DFT results

1. the reactant complex of the gas-phase ligand exchange TiH3Br + AlH3 → TiH4 + AlH2Br, singlet: ωB97X-D3(BJ) d(Al–Br) for the bond formed by the reaction 4.47 Å, Al-Br Mayer bond order (bond formed by the reaction) 0.00